Calculated properties

orthorhombic ordered Sn0.25Ge0.5Si0.25O2 [Pmmm]
functional: MACE-MPA-0 (machine-learned potential)
formation energy: -1.96 eV/atom

orthorhombic Al2SiO5 [Cmcm]
functional: r²SCAN+D3(BJ)
remark: doubtful: it includes the strain energy of another functional's geometry
formation energy: -3.19 eV/atom
measured: Al2SiO5 (phase not stated): formation enthalpy -2590.3 kJ/mol (298 K)

trigonal CoRh [P-3m1]
functional: GGA-PBEsol
remark: doubtful: it includes the strain energy of another functional's geometry
formation energy: 0.08 eV/atom

LuTaO4 [P21]
functional: SCAN
remark: doubtful: it includes the strain energy of another functional's geometry
formation energy: -3.56 eV/atom

hexagonal PdCo2Fe [P-6m2]
functional: PET-OMat-S (machine-learned potential)
formation energy: 0.09 eV/atom

Mo2Ti2S7Se [P3m1]
functional: GGA-PBE
remark: doubtful: it includes the strain energy of another functional's geometry
formation energy: -0.99 eV/atom

wurtzite SiC, hexagonal wurtzite as starting point
functional: DFT-LDA
remark: doubtful: it includes the strain energy of another functional's geometry
formation energy: -0.29 eV/atom
measured: SiC (phase not stated): formation enthalpy -65.3 kJ/mol (298 K)

TiSiC2 [P63mc]
functional: r²SCAN
remark: doubtful: it includes the strain energy of another functional's geometry
formation energy: -0.26 eV/atom

trigonal Pb2Sb2O5 [P-3m1]
functional: rev-vdW-DF2
formation energy: -1.06 eV/atom

monoclinic TaScLi2Te4 [P2/m]
functional: PET-OMAD-S (machine-learned potential)
formation energy: -0.81 eV/atom

CuAlF2Cl2 [P4mm]
functional: DFT-LDA
formation energy: -1.96 eV/atom

hexagonal Ta3C2 [P63/mmc]
functional: GGA-PBE
formation energy: -0.38 eV/atom